Calculated properties

Compound, Case, Method, Remark, Passivation reaction energy (negative if exothermic) exchanging atoms with black P and Si (Fermi level at mid-gap of Si0.75Ge0.25) [eV]
SiO2 on Si0.75Ge0.25(110) strained to Si, "Si dangling bond (backed by three Si, a centre of the Pb family) with P in place of the Si near the interface, 1.0 Å into the Si0.75Ge0.25 from interface 1", r²SCAN, one site in one model; not checked against measurements, -1.50